Computed values

We ran PBEsol on FeGeSi (#65) ((001) in-plane biaxial strain of -3%) and found that its first-shell Fe bond distance (max.) is 2.528 Å and its out-of-plane strain normal to (001) is 1.791 %.

We ran PBE on FePtGe<sub>2</sub> (#4) ((001) in-plane biaxial strain of -2.4%) and found that its first-shell Fe bond distance (max.) is 2.591 Å and its out-of-plane strain normal to (001) is 3.987 %.

When LuFe<sub>2</sub>O<sub>4</sub> (#12) ((001) in-plane biaxial strain of +1%) is calculated with PBE, the first-shell Fe bond distance (max.) is 2.168 Å and the out-of-plane strain normal to (001) is -1.248 %.

We ran LDA on FeCoNi<sub>2</sub> (#8) ((001) in-plane biaxial strain of +3%) and found that its first-shell Fe bond distance (max.) is 2.544 Å and its out-of-plane strain normal to (001) is -2.926 %.

We ran LDA on marcasite iron disulphide (ε_[001] = -1.6%, uniaxial) and found that its first-shell Fe bond distance (max.) is 2.188 Å and its average lateral strain is 0.397 %.

When FePt<sub>2</sub>Ni (#47) is calculated with PBEsol, the first-shell Fe bond distance (max.) is 2.692 Å.

When FePtNi<sub>6</sub> (#63) ((010) in-plane biaxial strain of +1.5%) is calculated with PBEsol, the first-shell Fe bond distance (max.) is 2.548 Å and the out-of-plane strain normal to (010) is -1.051 %.

When Fe2Co3Ni3 (Fmmm) is calculated with PBEsol, the first-shell Fe bond distance (max.) is 2.471 Å.